{"formula": "CrRh6Ag", "sg": "No. 123", "xc": "r2SCAN", "transverse elastic wave velocity in the polycrystal [km/s]": 3.175, "elastic-constant Debye temperature TD [K]": 437.0}
{"formula": "AgCuIn2S4", "sg": "No. 1", "xc": "MACE-MPA-0 (machine-learned potential)", "transverse elastic wave velocity in the polycrystal [km/s]": 1.902, "elastic-constant Debye temperature TD [K]": 222.4}
{"formula": "Cu2GeTe3", "sg": "No. 8", "case": "Cm-type ordering", "xc": "MACE-MPA-0 (machine-learned potential)", "transverse elastic wave velocity in the polycrystal [km/s]": 1.538, "elastic-constant Debye temperature TD [K]": 169.6}
{"formula": "TiMnPd6", "sg": "No. 123", "case": "external pressure of 10 GPa", "xc": "HSE06", "transverse elastic wave velocity in the polycrystal [km/s]": 2.546, "elastic-constant Debye temperature TD [K]": 352.3}
{"formula": "B2 RuSi", "xc": "PBEsol", "transverse elastic wave velocity in the polycrystal [km/s]": 3.687, "elastic-constant Debye temperature TD [K]": 530.9}
{"formula": "SrPdAs2O6", "sg": "No. 160", "xc": "PBEsol", "transverse elastic wave velocity in the polycrystal [km/s]": 2.292, "elastic-constant Debye temperature TD [K]": 301.4}
{"formula": "MnS", "sg": "No. 119", "xc": "r2SCAN", "transverse elastic wave velocity in the polycrystal [km/s]": 2.368, "elastic-constant Debye temperature TD [K]": 286.2, "experiment": "MnS (Fm-3m): Debye temperature = 299 K (diffraction, divalent-ion scattering factors, X-ray Debye-Waller factors)"}
{"formula": "AlO", "sg": "No. 44", "xc": "r2SCAN", "transverse elastic wave velocity in the polycrystal [km/s]": 4.415, "elastic-constant Debye temperature TD [K]": 602.8}